First-principles data

Compound  System  Functional  Remark  E(host + gas) − E(host) − E(free gas) at the most stable site (median of 5 cells) [eV]
GeSe2 in the amorphous state  one N2 molecule  rev-vdW-DF2 on r2SCAN+rVV10 geometries  not checked against measurements; a learned potential made the glass; in some cells counted from a lower form of the glass  -0.19
amorphous MgAl2O4  one Kr atom  r2SCAN on r2SCAN+rVV10 geometries  not checked against measurements; a learned potential made the glass  2.44
amorphous In2O3  one He atom  rev-vdW-DF2 on r2SCAN+rVV10 geometries  not checked against measurements; a learned potential made the glass  0.51
amorphous CaMgSi2O6  one triplet O2 molecule  r2SCAN on r2SCAN+rVV10 geometries  not checked against measurements; a learned potential made the glass; the search can miss sites where the gas takes an electron or reacts  0.52
Y2O3 in the amorphous state  one triplet O2 molecule  rev-vdW-DF2 on r2SCAN+rVV10 geometries  not checked against measurements; a learned potential made the glass; the search can miss sites where the gas takes an electron or reacts; in some cells counted from a lower form of the glass, or the gas is partly an ion, which semilocal DFT favours, or some of the gas's spin passes to the glass, or another electronic state may be lower  0.01
amorphous GeO2  one HF molecule  PBE0-D3(BJ) on r2SCAN+rVV10 geometries  not checked against measurements; a learned potential made the glass  -0.50